DFT results

Calculations on a-SiYSrLaON (20.9 at.% Si, 9.4 at.% Y, 6.7 at.% Sr, 2.4 at.% La, 49.7 at.% O and 10.9 at.% N) with r2SCAN+rVV10 (remark: a learned potential made the glass) yield a volumetric mass density of 3.949 g/cc, a Young's modulus of 88.876 GPa, an average cation coordination number of 5.311, an average bond length of 2.149 angstrom and a ΔEf of -2.972 eV atom⁻¹. Calculations on amorphous Hf31La29Al27Y13 oxide with r2SCAN+rVV10 (remark: a learned potential made the glass) yield a volumetric mass density of 6.345 g/cc, a Young's modulus of 102.338 GPa, an average cation coordination number of 5.938, an average bond length of 2.202 angstrom and a ΔEf of -3.622 eV atom⁻¹.